DFT results

According to HSE06, Ga 2p3/2 core electrons in ordered GaSb0.125As0.875 (F-43m) has a binding energy relative to the valence band maximum of 1113.81 eV.
At the r2SCAN level, the O 1s core level of BiInO3 (Pna21) (reference: IrO2, in space group 136) shows a binding energy relative to the valence band maximum of 528.06 eV, a chemical shift of the core level of -1.94 eV, an initial-state CLS of -2.84 eV and a screening contribution to the core-level shift of 0.90 eV.
At the HSE06 level, Sb 3d5/2 core electrons in TaSbO4 (Pnna) shows a binding energy relative to the valence band maximum of 525.60 eV.
According to HSE06, F 1s core electrons in Nd(HF)(BF4)2F (P21/m) has a binding energy relative to the valence band maximum of 680.66 eV.